{"compound": "gaseous CuI", "system": "10 Pa in 100 Pa of N2", "method": "PBE0-D3(BJ)", "remark": "not checked against measurements", "log10 of the equilibrium fraction of formula units that are monomers (100 °C)": -16.2, "log10 of the equilibrium fraction of formula units that are monomers (200 °C)": -11.1, "log10 of the equilibrium fraction of formula units that are monomers (300 °C)": -7.8, "log10 of the equilibrium fraction of formula units that are monomers (400 °C)": -5.4}